Computed values

Within r²SCAN on r²SCAN+rVV10 geometries, the 5-cation-layer free-standing (111) slab of cubic P-43m HfO2 (after adsorption of 4 H2O per 44 Å² on each of the two surfaces) (remark: not checked against measurements) is found to have an energy of the crystal that it was cut from relative to the bulk monoclinic (P21/c) phase of 176.4 meV per cation.